Simulation summary

tetragonal zirconia, ε = +2% along [001], all other strain components zero by r²SCAN → strain energy 3.896 meV atom⁻¹, uniaxial stress (tension positive) 5.336 GPa
Cd5SSeTe3 (R3m), -0.8% uniaxial strain along [0001] by r²SCAN → strain energy 0.349 meV atom⁻¹, uniaxial stress (tension positive) -0.440 GPa
trigonal strontium osmium oxide (SrOs2O6) (P-31m), (0001) biaxial strain, ε_∥ = +1.5%, ε_⊥ = 0 by LDA → strain energy 7.377 meV atom⁻¹, direction-averaged in-plane stress σ_ip (positive for tension) 5.759 GPa
monoclinic TlSbF4 (C2), +1% equibiaxial strain in (001) by r²SCAN → strain energy 0.278 meV atom⁻¹, direction-averaged in-plane stress σ_ip (positive for tension) 0.237 GPa
Zn4As2IBr (I-4), -0.8% biaxial strain in the (100) plane by GGA-PBEsol → strain energy 0.510 meV atom⁻¹, direction-averaged in-plane stress σ_ip (positive for tension) -0.404 GPa
trigonal ordered Mg0.125Cd0.875S0.125Se0.875 (P3m1), -1% equibiaxial strain in (0001) by GGA-PBEsol → strain energy 1.440 meV atom⁻¹, direction-averaged in-plane stress σ_ip (positive for tension) -0.846 GPa
rhombohedral WSTe (R3m), -1% equibiaxial strain in (0001) by r²SCAN+D3(BJ) → strain energy 3.102 meV atom⁻¹, direction-averaged in-plane stress σ_ip (positive for tension) -2.301 GPa
GaAlBP3 (P3m1), +1.5% biaxial strain in the (0001) plane, other dimensions held by AM05 → strain energy 5.170 meV atom⁻¹, direction-averaged in-plane stress σ_ip (positive for tension) 3.147 GPa